double perovskite Ca3WO6(10-1) with an orthorhombic YGe(001) overlayer; r2SCAN+rVV10; shortest distance across 2.08 Å; interface dipole 0.356 eV
rhombohedral RbHoO2(10-14) with a monoclinic CuAl(10-1) overlayer; r2SCAN+rVV10; shortest distance across 1.82 Å; interface dipole 3.76 eV